## In monomer on Mo(100)
RPBE results
remark: the same calculation in r2SCAN+rVV10 missed its lab check on barriers
adatom migration barrier for hopping in the most favourable direction: 0.653 eV
adatom–surface atom exchange barrier, Eex: 1.203 eV